Simulation summary

tetragonal Cs2CuFeO4 in I-4, #82 | r2SCAN+U | max. atomic moment: 3.39 Bohr magnetons | saturation magnetisation μ_0M_s: 0.24 T | unsigned degree of spin polarisation at EF: 100 % | ferromagnetic stabilization energy relative to the lowest competing magnetic order: 73 meV per magnetic atom
Cd(OH)2·4H2O in P1 | r2SCAN+rVV10 | V/N: 8.1 Å^3/atom
tetragonal Fe6NRh2 in P4mm, #99 | r2SCAN | max. atomic moment: 3.16 Bohr magnetons | saturation magnetisation μ_0M_s: 0.00 T | unsigned degree of spin polarisation at EF: 0.0 % | ferromagnetic stabilization energy relative to the lowest competing magnetic order: -20 meV per magnetic atom
hexagonal FeLa3Sb2Y3 in P-62m, #189 | r2SCAN | net spin moment: 0.00 Bohr magnetons per atom
RhZn2 in Cmcm | r2SCAN | net spin moment: 0.00 Bohr magnetons per atom
tetragonal B2FeRu5Ti2 in P4/mbm, #127 | r2SCAN | V/N: 12.3 Å^3/atom
K2NiF4-type FeO4Sr2 | r2SCAN+U | crystallographic density Dx: 5.30 g cm⁻³ | energy above the convex hull of competing phases: -21 meV/atom | DOS at EF: 0.09 per eV per atom
orthorhombic Cl2HfN2Ti in Pmm2, #25 | r2SCAN+rVV10 | E_form: -1.99 eV per atom
monoclinic AgBa2O8P2 in C2/m, #12 | r2SCAN | E_form: -2.59 eV per atom
ScTiCo2H6 in Amm2 | r2SCAN | crystallographic density Dx: 4.88 g cm⁻³ | energy above the convex hull of competing phases: 29 meV/atom | crystal binding energy relative to isolated atoms: 3.62 eV per atom | DOS at EF: 0.14 per eV per atom
rhombohedral Cr4Fe9Mg3O24 in R3, #146 | r2SCAN | max. atomic moment: 3.77 Bohr magnetons | saturation magnetisation μ_0M_s: 0.24 T | unsigned degree of spin polarisation at EF: 97 % | ferromagnetic stabilization energy relative to the lowest competing magnetic order: -203 meV per magnetic atom
rhombohedral CrF3 in R-3c, #167 | r2SCAN+U+rVV10 | crystallographic density Dx: 4.03 g cm⁻³ [expt.: density 3.8 g/cm³ (rhombohedral)]
RbMn2AsPo in I4mm | r2SCAN | theoretical bandgap energy: 1.13 eV
monoclinic HfN8P2Th2Zn in C2, #5 | PBEsol | E_form: -1.19 eV per atom
NaLaRuH6 in F-43m | r2SCAN | crystallographic density Dx: 4.61 g cm⁻³ | crystal binding energy relative to isolated atoms: 3.41 eV per atom
HfAuGa in F-43m | r2SCAN | crystallographic density Dx: 12.26 g cm⁻³ | crystal binding energy relative to isolated atoms: 4.78 eV per atom
monoclinic LiNiO2 in P21/c, #14 | r2SCAN+U | max. atomic moment: 0.99 Bohr magnetons | saturation magnetisation μ_0M_s: 0.00 T | ferromagnetic stabilization energy relative to the lowest competing magnetic order: -3 meV per magnetic atom
orthorhombic B2Fe5 in Cmmm, #65, double counting: fixed, kelvin: 600 | PBEsol+DMFT at 600 K with a fixed double counting, paramagnetic | charge gap of the paramagnetic DMFT solution: 0.0 eV | long-time μ_loc (DMFT): 2.0 Bohr magnetons | instantaneous local moment (DFT+DMFT): 2.47 Bohr magnetons
trigonal As2Be2Ca in P-3m1, #164 | diffusion Monte Carlo on cohesion (with LDA's fixed nodes) | DMC cohesive energy: 3.59 eV per atom
rhombohedral F6GeMn in R-3, #148 | r2SCAN+U | crystallographic density Dx: 3.94 g cm⁻³ | energy above the convex hull of competing phases: -121 meV/atom
orthorhombic As2CuLi5 in Pmmn, #59 | r2SCAN+rVV10 | crystallographic density Dx: 3.40 g cm⁻³ | energy above the convex hull of competing phases: 14 meV/atom | crystal binding energy relative to isolated atoms: 2.98 eV per atom
triclinic K2S11Si5 in P1, #1 | r2SCAN+rVV10 | V/N: 22.7 Å^3/atom
monoclinic O13V6 in Cm, #8 | r2SCAN | E_form: -2.55 eV per atom [expt.: O13V6 (C2/m): formation enthalpy -4420 kJ/mol, or -2.41 eV/atom (298 K)]
orthorhombic F6FeKPd in Pmmm, #47 | r2SCAN+U | E_form: -2.33 eV per atom